DFT results

According to r2SCAN, a (1 1 0) slab of tetragonal TlGaTe2 (I4/mcm) (remark: may be polar) has a γ_surf of 0.46 J/m². At the HSE06 level, CsGaS2-mC16 shows a calculated bandgap of 4.42 eV. According to PBEsol, orthorhombic Mo2Al3B2 (Cmmm) has a mean atomic volume of 12.0 Å³/atom. According to r2SCAN+rVV10, monoclinic Mg3Zr4N7 (C2/m) has a magnetization M of 0.00 μ_B/atom. According to r2SCAN, Nd14Cu2P6S7 (R-3m) has a formation energy per atom of -1.93 eV/atom. At the HSE06 level, GeV(BO3)2 (R-3) (temperature: 300) shows a 4ph share of the total scattering rate of heat-carrying phonons at 300 K (HSE06 phonon BTE) of 2.2 %, a phonon mean free path at 50% cumulative lattice thermal conductivity at 300 K (BTE, HSE06) of 68.3 nm and a HSE06 gain in phonon thermal conductivity at 300 K on removing isotope scattering of 2.9 %. At the r2SCAN+U level, trigonal MgTiTeO6 (P312) shows a shear modulus of 137 GPa and a tensile modulus of 338 GPa. According to r2SCAN, rhombohedral LiBe6 (R-3) has a mean atomic volume of 8.5 Å³/atom. At the r2SCAN level, triclinic Bi7Pt10O24 (P1) shows a bulk modulus K of 130 GPa. At the Boltzmann equation in the hybrid HSE06 level, tetragonal K2ZnGeS4 (I-42m) (temperature: 300) shows a direction-averaged lattice thermal conductivity κ_lat at 300 K from the HSE06 phonon BTE of 1.96 W/(m K), a lowest directional lattice thermal conductivity at 300 K from the Boltzmann transport equation with HSE06 of 0.94 W/(m K), an anisotropy factor κ_lat(max)/κ_lat(min) at T = 300 K from the BTE with the HSE06 hybrid functional of 4.26, a HSE06 mean relative line width of the phonon modes at 300 K from the Peierls-Boltzmann equation of 4.01 % and a ratio of coherences' conductivity κC to total lattice thermal conductivity at 300 K (Boltzmann equation, HSE06) of 8.14 %. According to AMSET without the carriers' screening of phonons (r2SCAN's bands fitted to HSE06's, with spin-orbit coupling), orthorhombic ordered Cd0.5Zn0.5As0.5P0.5 (P212121) (temperature: 600, bands: hse06, carriers: holes, doping: 19) has a μh (AMSET, 600 K) of 73 cm2/V·s, a hole mobility μh at 600 K along the second-highest-mobility axis (AMSET) of 67 cm2/V·s, a ratio of POP to total scattering rate for holes in the pristine crystal at T = 600 K of 98 %, an intrinsic hole–polar-phonon scattering rate at 600 K of 60.2 per ps, an AMSET carrier mobility at a p-type doping level of 10¹⁹ cm⁻³ and T = 600 K of 63 cm2/V·s and an AMSET electrical conductivity at 600 K for a hole concentration of 10¹⁹ cm⁻³ of 101 S/cm. At the PBEsol level, a (0 0 1) slab of orthorhombic KCaAg8Au2 (Pmmm) (alternate slab termination) shows an electron work function of 2.81 eV. According to LDA, rhombohedral Ta2CS2 (R-3m) has a calculated density of 9.62 g cm⁻³, an energy relative to the most stable decomposition products of 21 meV atom⁻¹ and a density of states at the Fermi level of 0.26 per eV per atom. At the r2SCAN level, a (0 0 1) slab of tetragonal SrRh2Si2 (I4/mmm) shows an electron work function of 1.57 eV. At the HSE06 level, orthorhombic Ba2Cu3O5 (Cmmm) shows a phonon mean free path at 50% cumulative lattice thermal conductivity at 300 K (BTE, HSE06) of 18.5 nm and a 4ph share of the total scattering rate of heat-carrying phonons at 300 K (HSE06 phonon BTE) of 7.0 %. At the r2SCAN level, cubic La3Co2Ga3O12 (Ia-3d) shows a mean atomic volume of 12.3 Å³/atom. At the r2SCAN level, cubic Ca2Ta2O6F (Fd-3m) shows a calculated density of 6.71 g cm⁻³, an energy relative to the most stable decomposition products of 77 meV atom⁻¹, a cohesive energy of 6.76 eV/atom and a density of states at the Fermi level of 0.14 per eV per atom. At the r2SCAN+rVV10 level, monoclinic TlNbO2F2 (Cc) shows a magnetization M of 0.00 μ_B/atom. According to r2SCAN+rVV10, the (11-22) surface of KAgTe (P63/mmc) has a γ_surf of 0.51 J/m². According to r2SCAN, tetragonal Ir4Pd4Ge (I4/mmm) has a formation energy per atom of 0.10 eV/atom. According to r2SCAN, the (110) surface of RbKBi2O6 (Fm-3m) has a γ_surf of 0.87 J/m². At the r2SCAN+rVV10 level, a (1 0 0) slab of monoclinic CdSb2 (P21/c) shows an ionization energy of 4.44 eV. According to r2SCAN+rVV10, a (1 0 3) slab of tetragonal GaSn2Br5 (I4/mcm) has a γ_surf of 0.18 J/m². At the Boltzmann equation in PET-MAD, on a structure that the potential relaxed and DFT didn't level, tetragonal MgBeSe2 (I-42d) (temperature: 300) shows a Tr(κL)/3 at 300 K (BTE, ML interatomic potential) of 20.08 W/(m K), a lattice thermal conductivity (LTC) along the highest-LTC direction, MLFF-based BTE, 300 K of 20.94 W/(m K), a Boltzmann-transport lattice thermal conductivity κl along the poorest-conducting direction at 300 K from a machine-learned force field of 18.34 W/(m K), a κL,max/κL,min at 300 K (MLIP, BTE) of 1.14, a MLIP-BTE average κ_lat at 300 K with no isotope scattering of 22.16 W/(m K) and an avg. phonon linewidth/frequency (300 K, BTE, ML potential) of 0.55 %.